Calculated properties

According to r²SCAN, AgCu2SnSe4 (I-42m) has a density of states within about 0.2 eV of the Fermi energy of 0.574 states/eV per atom.

According to HSE, Y2MnIr4As3 (P-4m2) (remark: not the ground state; doubtful: it includes the strain energy of another functional's geometry) has an enthalpy of formation of -0.86 eV atom⁻¹.

At the SCAN level, Li2Al2SeS3 (Amm2) (P1 order with 50% unlike pairs) (remark: doubtful: it includes the strain energy of another functional's geometry) shows a total energy with respect to the C2-ordered phase of 133.2 meV atom⁻¹.

At the r²SCAN level, MgLa2O4 (Cmce) shows a calculated minimum direct energy gap of 3.635 eV.